With one-shot HSE06 on r2SCAN+rVV10 orbitals and geometries, we obtain for a free-standing (001) film of 7 cation layers cut from polar orthorhombic (Pca21) HfO2 (polar axis c, bare, faces named by its polarization as cut) (remark: not checked against measurements; the film left that phase as it relaxed, and what it became depends on the search; the k-mesh can miss a band edge) an ionization energy at the positive polar face of 8.20 eV, an IP (P⁻ surface) of 8.27 eV, an EA of the positively polarized surface of 2.77 eV, a χ (P⁻ surface) of 2.83 eV and a calculated E_gap (counting any surface states) of 5.43 eV.